In1 Sn2 (space group C2/m) by DFT-LDA => mean density of states in a window of roughly ±0.2 eV centred on EF 0.495 states/eV per atom, average electron speed at the Fermi level 11.34 10⁵ m/s
Mg2Zn3S5 (space group I-4m2), on the lattice of Mg2Zn3Se5 by r²SCAN => ⟨dNN⟩ 2.485 Å, avg. NN distance at the S site (4 neighbors) 2.503 Å
fluorite-type PbF2 by optPBE-vdW => computed bandgap 4.50 eV [lab value: band gap = 5.0 eV (CaF2 type, approximate)]
La2 Rh1 (space group R-3m), (0001)-plane biaxial strain: -2.4% by rMGGAC => mean density of states in a window of roughly ±0.2 eV centred on EF 0.971 states/eV per atom, average electron speed at the Fermi level 3.601 10⁵ m/s
cubic ZrAl3 by PET-OMat-S (machine-learned potential) => min. optical phonon freq. at Γ (imag. as negative) 204.3 cm^-1
Ag1 Ga1 S1 Se2 Zn1 (space group P1) by HSE => atomic volume 23.3 A^3/atom
Ta1 Ti1 W2 (space group F-43m) by GGA-PBEsol => atomic volume 16.0 A^3/atom
Mo2 S5 Te1 W1 (space group Cm) by HSE06+D3(BJ) => computed bandgap 1.19 eV
S2 Te1 (space group P-3m1), (0001)-plane biaxial strain: -3% by PET-OMat-S+D3(BJ) (machine-learned potential) => strain energy per atom 17.62 meV/atom, mean in-plane stress (negative in compression) -3.849 GPa
V2MoRh (space group Fm-3m) by r²SCAN+SOC => mean density of states in a window of roughly ±0.2 eV centred on EF 1.232 states/eV per atom
Si2CGe (space group Pmm2), -1.5% uniaxial strain along [010] by HSE (remark: doubtful) => strain energy per atom 2.436 meV/atom
Be4 Cd1 Te5 (space group I-4m2) by r²SCAN => elastic-constant Debye temperature TD 281.9 K